formula & symmetry & method & result \\
\hline
LaPdSb & P63/mmc & r2SCAN+rVV10 & real dielectric function ε$_1$(633 nm) 2.3; imaginary part of the dielectric function at 633 nm 19 \\
Mo$_2$TeSe$_3$ & P-6m2 & r2SCAN+rVV10 & energy spacing of the two uppermost valence bands 1.08 eV \\
RbRuCl$_6$ & R-3m & HSE06 & calculated E$_g$ 1.57 eV \\
FeIn$_2$SnO$_6$ & P1 & r2SCAN+U & C$_{45}$ -7.0 GPa; C$_{46}$ 4.1 GPa; C$_{56}$ -5.8 GPa \\